Computed values

crystal  space group  theory  lattice parameter along the a axis [angstrom]  unit-cell edge length c [angstrom]  crystallographic density D_x [g/cm3]  nearest-neighbor distance averaged over all atoms [angstrom]
Pb3SeTe2  P-3m1  PBEsol  4.475  10.96  8.350  3.142